DFT results

an isolated pair of neutral Nb and Tc atoms, lowest electronic state found, head-on collision, by centre-of-mass energy
functional: scalar-relativistic MP2
remark: not checked against measurements; less sure, as one determinant describes the pair poorly; far from CCSD(T), as second order isn't enough
apsis of the collision at 1 eV: 1.514 Å
apsis of the collision at 3 eV: 1.489 Å
apsis of the collision at 10 eV: 1.419 Å

isolated F⁰–Sr⁰ atom pair, lowest electronic state found, head-on collision, vs. center-of-mass energy
functional: scalar-relativistic LDA
remark: not checked against measurements
apsis of the collision at 1000 eV: 0.4427 Å
apsis of the collision at 3000 eV: 0.2891 Å

isolated F⁰–La⁰ atom pair, lowest electronic state found, head-on collision, vs. center-of-mass energy
functional: scalar-relativistic ωB97M-V
remark: not checked against measurements; the basis may hold a barely bound electron too tightly
apsis of the collision at 3000 eV: 0.3268 Å

isolated Ca⁰–Ru⁰ atom pair, lowest electronic state found, head-on collision, vs. center-of-mass energy
functional: scalar-relativistic ωB97M-V
remark: not checked against measurements
apsis of the collision at 1000 eV: 0.577 Å
apsis of the collision at 3000 eV: 0.3953 Å